DFT results

ZrO$_{2}$($\bar{1}$11) (monoclinic, hydroxylated, bridging OH at 4.5 nm⁻²), Cl atom (bonded to Mo; one of 2 alike) of intact adsorbed MoOCl4, adsorbed at a surface density of 0.75 × 10¹⁴ per cm² by r²SCAN+rVV10 (remark: a bond of the surface opens) -> d_Cl-Mo 2.44 Å, height z (z = 0 at the top heavy atom of the adsorbate-free surface) 2.8 Å